When PdSe4Te (P2/m) is calculated with SCAN, the N(E) within ~0.4 eV of EF is 0.381 states/eV per atom.
When AuNi2Ta (I4/mmm) (lattice fixed to that of TaRhNi2) is calculated with r2SCAN meta-GGA, the magnetization M is 0.00 μB/atom.